Compound & Space group & Case & Functional & Result \\
\hline
Sr₄MoVO₈ & Cmmm, #65 & neutral missing strontium atom (site 1 of 2), 28-atom cell & hybrid DFT (HSE06) & density of states N(E) averaged over approximately EF ± 0.4 eV 0.016 states/eV per atom; net magnetic moment of the simulation cell (spin only) 4 Bohr magnetons; maximum site-projected spin moment 0.995 Bohr magnetons \\
L21 GdPd₂In & - & - & BEEF-vdW & density of states N(E) averaged over approximately EF ± 0.4 eV 0.652 states/eV per atom; near-EF spin polarization -11.39 %; maximum site-projected spin moment 6.797 Bohr magnetons \\
Rb₂TcCl₆ & Fm3̄m, #225 & - & DFT-PBEsol & density of states N(E) averaged over approximately EF ± 0.4 eV 0.845 states/eV per atom \\
Hf₆Ta₄Ga₅Ge & Amm2, #38 & far pair & hybrid DFT (HSE06) & density of states N(E) averaged over approximately EF ± 0.4 eV 0.291 states/eV per atom \\
CoAl₄ & I4/mmm, #139 & - & mBEEF & density of states N(E) averaged over approximately EF ± 0.4 eV 0.408 states/eV per atom \\
MgAg₁₂Sn₃ & P4/mmm, #123 & neutral magnesium-on-silver antisite defect (site 2 of 5), 32-atom cell & DFT-PBEsol & density of states N(E) averaged over approximately EF ± 0.4 eV 0.291 states/eV per atom \\
MnPt8 & I4/mmm & neutral C interstitial, 27-atom cell & DFT (r2SCAN) & density of states N(E) averaged over approximately EF ± 0.4 eV 0.874 states/eV per atom; near-EF spin polarization 7.43 %; net magnetic moment of the simulation cell (spin only) 16.65 Bohr magnetons; maximum site-projected spin moment 4.098 Bohr magnetons \\
La₂LuNiAl₃Ge₂ & Amm2, #38 & - & DFT (r2SCAN) & density of states N(E) averaged over approximately EF ± 0.4 eV 0.434 states/eV per atom; energy of mixing ΔE_mix (reference states: Lu₃NiAl₃Ge₂ and La₃NiAl₃Ge₂, both in space group P6̄2m) 3.423 meV/atom \\